Calculations on C2CsF2O6Rb5 (Pm, monoclinic) with HSE06 (remark: doubtful) yield a hole effective mass mh* harmonically averaged over directions of 5.471 m_0.

With LDA, we obtain for ordered AlP0.6As0.4 (Imm2, orthorhombic) a hole effective mass mh* harmonically averaged over directions of 0.333 m_0.

With rVV10, we obtain for As4Se4Br3Cl (Cm) a hole effective mass mh* harmonically averaged over directions of 0.713 m_0, an isotropic shear modulus μ (Hill approximation) of 16.46 GPa, a VRH Young's modulus of 41.98 GPa and a Voigt-Reuss-Hill Poisson ratio ν_VRH of 0.276.

With PBEsol, we obtain for BiLuO4 (C2/c, monoclinic) a hole effective mass mh* harmonically averaged over directions of 2.498 m_0, an isotropic shear modulus μ (Hill approximation) of 57.45 GPa, a VRH Young's modulus of 152.1 GPa, a Voigt-Reuss-Hill Poisson ratio ν_VRH of 0.323 and an aggregate compressional wave velocity VP of 4.734 km/s.

Calculations on INaO6Ra2 (Fm-3m, cubic) with TM (remark: doubtful) yield a hole effective mass mh* harmonically averaged over directions of 2.284 m_0.

Calculations on AsCs4Na2P (P-6m2, hexagonal) with r²SCAN+D3(BJ) yield a hole effective mass mh* harmonically averaged over directions of 2.631 m_0.

With PBEsol, we obtain for AsGePZn (Cc, monoclinic) a hole effective mass mh* harmonically averaged over directions of 0.132 m_0, an isotropic shear modulus μ (Hill approximation) of 45.50 GPa, a VRH Young's modulus of 113.7 GPa, a Voigt-Reuss-Hill Poisson ratio ν_VRH of 0.249, an aggregate compressional wave velocity VP of 5.312 km/s and a transverse sound velocity vt of the polycrystalline aggregate of 3.070 km/s.

Calculations on AlGa3PSb3 (Amm2, orthorhombic) with TASK yield a hole effective mass mh* harmonically averaged over directions of 0.120 m_0.

Calculations on BaMgO2 (P4/nmm, tetragonal) with r²SCAN (remark: doubtful) yield a hole effective mass mh* harmonically averaged over directions of 1.475 m_0.

Calculations on Au2GeS2Se2Zn (C2, monoclinic) with PBEsol (remark: doubtful: the gap is so narrow that the bands may be inverted) yield a hole effective mass mh* harmonically averaged over directions of 0.159 m_0.

With rSCAN, we obtain for N2NaTa (R-3m, rhombohedral) a hole effective mass mh* harmonically averaged over directions of 0.363 m_0.

Calculations on Al2NP5Si2Sr2 (P1, triclinic) with PBEsol (remark: doubtful) yield a hole effective mass mh* harmonically averaged over directions of 0.611 m_0.

Calculations on Rb2ZrClBr5 (I4mm) with PBEsol (remark: doubtful) yield a hole effective mass mh* harmonically averaged over directions of 1.122 m_0.

Calculations on Au2GeHgS2Se2 (C2, monoclinic) with PBEsol yield a hole effective mass mh* harmonically averaged over directions of 0.681 m_0, an isotropic shear modulus μ (Hill approximation) of 8.43 GPa, a VRH Young's modulus of 21.84 GPa, a Voigt-Reuss-Hill Poisson ratio ν_VRH of 0.295 and an aggregate compressional wave velocity VP of 1.946 km/s.

Calculations on As2F2O6Zr (P-3m1, trigonal) with AK13 (remark: doubtful) yield a hole effective mass mh* harmonically averaged over directions of 3.017 m_0.

Calculations on Y2HfTiN2O4 (C2) with WC yield a hole effective mass mh* harmonically averaged over directions of 1.112 m_0.